First-principles data

methylated a-SiO2 slab modeling SiOCH, bearing 2.8 Si-CH3 groups and 1.4 OH groups per nm², reaction O-H* + Ru(dmpd)2 → O-Ru(dmpd)* + Hdmpd (Ru(dmpd)2 = bis(2,4-dimethylpentadienyl)ruthenium) at a full inhibitor layer of (dimethylamino)trimethylsilane (bound by SiMe3(NMe2) + H* → SiC3H9* + C2H7N; 0.7 per nm²), A = 1.45 nm², P = 10 Pa by transition-state theory on r2SCAN+rVV10 (remark: not checked against measurements; one patch of a glass that a learned potential made; the slab may have a lower form; with estimated vibrations) -> Arrhenius activation energy of the reaction from the adsorbed state (250 °C) 1.53 eV, log10 of the prefactor of the reaction from the adsorbed state in s⁻¹ (250 °C) 13.9, log10 of the rate constant of the reaction from the adsorbed state in s⁻¹ (250 °C) -0.8, log10 of the reverse rate constant in s⁻¹ (250 °C) 7.7, Arrhenius activation energy of desorption of the gaseous product (250 °C) 0.90 eV, log10 of the prefactor of desorption of the gaseous product in s⁻¹ (250 °C) 19.9